According to TM, Al3SbAs2 [P-3m1] (P-3m1 order with 17% unlike pairs) has a formation energy per atom of -0.13 eV per atom. According to HSE, LaOsAl₄ [Pmma, no. 51] (remark: doubtful: it includes the strain energy of another functional's geometry) has a formation energy per atom of -0.64 eV per atom. According to MACE-MPA-0 (machine-learned potential), MoWPt6Ge8 [R3] has a formation energy per atom of -0.21 eV per atom. At the WC level, Sr4As2O [I4mm] (remark: doubtful: it includes the strain energy of another functional's geometry) shows a formation energy per atom of -1.65 eV per atom. At the GGA-PBEsol level, HfScIr2 [Pm-3m] shows a formation energy per atom of -0.94 eV per atom. According to GGA-PBEsol, Ni₈AuCoSn₂ [P3m1, no. 156] has a formation energy per atom of -0.03 eV per atom. At the GGA-PBEsol level, CaRuFeP₂ [I-4m2, no. 119] shows a formation energy per atom of -0.93 eV per atom. At the r²SCAN level, Cr8Ni [I4/mmm] (remark: doubtful: a missing or small moment may come from starting with too little spin, or none) shows a formation energy per atom of 0.35 eV per atom. According to r2SCAN+SOC, In₄BP₅ [R3m, no. 160] has a formation energy per atom of -0.12 eV per atom. According to PBEsol+D3(BJ), Cu₂AgAsSeS₃ [Cm, no. 8] (remark: doubtful: it includes the strain energy of another functional's geometry) has a formation energy per atom of -0.16 eV per atom. According to HSE, Au₄CuIn₄ [I-42m, no. 121] has a formation energy per atom of -0.13 eV per atom. According to PET-OMat-S (machine-learned potential), Hf2Co2Cu [P4/mbm] has a formation energy per atom of -0.28 eV per atom. At the mBEEF level, In₆AlP₇ [R3m, no. 160] (remark: doubtful: it includes the strain energy of another functional's geometry) shows a formation energy per atom of -0.36 eV per atom. According to r²SCAN, CaH₂ [Fm-3m, no. 225] has a formation energy per atom of -0.64 eV per atom. In the lab, CaH2 (orthorhombic, C29 type, Pnma) shows a formation enthalpy of -45.1 kcal/mol. According to GGA-PBEsol, HfBi [P213] has a formation energy per atom of -0.26 eV per atom. At the vdW-DF-cx level, Mn2FeIr2CoAl2 [P-4m2] (remark: doubtful: it includes the strain energy of another functional's geometry) shows a formation energy per atom of -0.39 eV per atom. At the BEEF-vdW level, Cu₆PbWSe₈ [F-43m, no. 216] (remark: doubtful: it includes the strain energy of another functional's geometry) shows a formation energy per atom of -0.24 eV per atom. At the DFT-LDA level, CaIn₂CdCl₆ [R3, no. 146] (remark: doubtful: it includes the strain energy of another functional's geometry) shows a formation energy per atom of -1.46 eV per atom. According to HSE, In₅AlN₄P₂ [R3, no. 146] (remark: doubtful: it includes the strain energy of another functional's geometry) has a formation energy per atom of -0.06 eV per atom. According to MACE-MPA-0 (machine-learned potential), GdNiAl₄Ge₂ [R-3m, no. 166] has a formation energy per atom of -0.48 eV per atom. At the OFR2 level, CrGa₂ [P6/mmm, no. 191] shows a formation energy per atom of 0.15 eV per atom. According to GGA-PBEsol, W3Co4Ag [P3m1] has a formation energy per atom of 0.34 eV per atom. At the rev-vdW-DF2 level, ZrW₄Se₁₀ [P-3m1, no. 164] shows a formation energy per atom of -0.46 eV per atom. According to DFT-LDA, In₆As₅Sb [P3m1, no. 156] has a formation energy per atom of -0.18 eV per atom. At the MACE-MPA-0+D3(BJ) (machine-learned potential) level, BiInOS2 [P4/nmm] shows a formation energy per atom of -0.94 eV per atom. At the GGA-PBEsol level, Ni₂AgS₄ [P2/m, no. 10] shows a formation energy per atom of -0.29 eV per atom. At the BEEF-vdW level, IrCo₂Pt₂ [P4/n, no. 85] (remark: doubtful: it includes the strain energy of another functional's geometry) shows a formation energy per atom of 0.03 eV per atom. According to GGA-PBEsol, CsKWBr₆ [F-43m, no. 216] (remark: doubtful: a missing or small moment may come from starting with too little spin, or none) has a formation energy per atom of -1.18 eV per atom. According to HSE06+D3(BJ), AlSe₂ [P-3m1, no. 164] (remark: doubtful: it includes the strain energy of another functional's geometry) has a formation energy per atom of -0.59 eV per atom. At the HSE06+D3(BJ) level, Hf₃ZrSe₃Te₅ [P3m1, no. 156] shows a formation energy per atom of -1.19 eV per atom. At the GGA-PBEsol level, Ti₃Ni₄Ge₂Si₂ [Immm, no. 71] shows a formation energy per atom of -0.77 eV per atom. According to rev-vdW-DF2, BSe [P6₃/mmc, no. 194] has a formation energy per atom of 0.99 eV per atom.